DFT results

NiPtSi2 (space group #31), biaxially strained by -1.2% in the (010) plane | PET-OMAD-S (machine-learned potential) | strain-induced change in total energy: 2.410 meV per atom | average of the two in-plane principal stresses (tension taken as positive): -2.495 GPa
Pb2STe (space group R-3m) | PBEsol | a: 4.359 Å | c: 21.32 Å | calculated density: 8.151 g/cm3 | average nearest-neighbor distance: 3.031 Å | d_min(Te–first shell): 3.191 Å | longest Te bond length in the first coordination shell: 3.191 Å